TM gives the niobium vanadium sulfide Nb2VS6 in P-31m (remark: doubtful: it includes the strain energy of another functional's geometry) a formation energy of -1.07 eV per atom.
MACE-MPA-0 (machine-learned potential) gives HfZr3O8 in P422 a formation energy of -3.52 eV per atom.